Simulation summary

Q: What does vdW-DF3-opt2 give for a (01-18)-oriented Sr4Te3 surface [R-3m]?
A: The E_surf is 0.40 J/m^2.

Q: What does r2SCAN give for a (110)-oriented Gd3CuO6 surface [Cmc21]?
A: The E_surf is 1.12 J/m^2.

Task: estimate the r²SCAN+rVV10 result for a (10-17)-oriented Bi2GeTe4 surface [R3m] (remark: may be polar).
Answer: E_surf 0.43 J/m^2

When Nb (Im-3m) is measured, the mean surface energy is 2.1 J/m² (high temperature, near melting point).
Task: estimate the r2SCAN result for a (110)-oriented body-centered cubic niobium surface.
Answer: E_surf 2.21 J/m^2

Q: What does r2SCAN give for a (211)-oriented L12 yttrium trialuminide surface?
A: The E_surf is 1.11 J/m^2.

Task: estimate the r2SCAN result for a (100)-oriented TaS4 surface [P4/mcc].
Answer: E_surf 0.09 J/m^2

Q: What does r²SCAN+rVV10 give for the (001) surface of YSb15Br48 [Cm]?
A: The E_surf is 0.14 J/m^2.

Q: What does r2SCAN give for a (100)-oriented Ga7Al24AsN32 surface [Cm]?
A: The E_surf is 1.89 J/m^2.

Q: What does r²SCAN+rVV10 give for a (010)-oriented orthorhombic strontium hafnate surface [Pnma]?
A: The E_surf is 1.51 J/m^2.

Task: estimate the r2SCAN result for a (10-10)-oriented SrZnOSe surface [P63mc].
Answer: E_surf 0.53 J/m^2

Task: estimate the PBEsol result for a (20-25)-oriented HfNi6Si4 surface [R-3m] (spin polarization neglected).
Answer: E_surf 2.15 J/m^2

Q: What does r2SCAN give for a (221)-oriented Ti2GaAl surface [P4/mmm]?
A: The E_surf is 2.00 J/m^2.

Task: estimate the r2SCAN result for a (20-1)-oriented Nb5Mo5Si6 surface [Cm].
Answer: E_surf 2.53 J/m^2

Task: estimate the r2SCAN result for a (101)-oriented TaSi15C16 surface [Cm].
Answer: E_surf 2.30 J/m^2

Task: estimate the r2SCAN result for a (211)-oriented Pr3Sn surface [Pm-3m].
Answer: E_surf 0.94 J/m^2

Q: What does r2SCAN give for a (010)-oriented HfVO4 surface [C2/m]?
A: The E_surf is 1.02 J/m^2.

Q: What does r2SCAN give for the (107) surface of MoSi2-type Zr2Pd [I4/mmm]?
A: The E_surf is 1.78 J/m^2.

Task: estimate the r2SCAN result for the (110) surface of La8GaAl7O24 [Pm-3m] (remark: may be polar).
Answer: E_surf 4.13 J/m^2

Task: estimate the r²SCAN+rVV10 result for the (110) surface of TiRhCu2 [I4/mmm].
Answer: E_surf 2.50 J/m^2

Task: estimate the r2SCAN result for a (001)-oriented Ba2Ge surface [Pnma].
Answer: E_surf 0.44 J/m^2

Q: What does r2SCAN give for a (116)-oriented TaNb7 surface [I4/mmm]?
A: The E_surf is 2.37 J/m^2.

Q: What does r2SCAN give for a (10-11)-oriented Ba7Sn(BO3)6 surface [R-3]?
A: The E_surf is 0.79 J/m^2.

Q: What does r2SCAN give for a (22-1)-oriented LaAg(CO3)2 surface [C2/c]?
A: The E_surf is 0.41 J/m^2.

Task: estimate the r2SCAN result for the (121) surface of La3Mg4Rh4 [Immm].
Answer: E_surf 0.90 J/m^2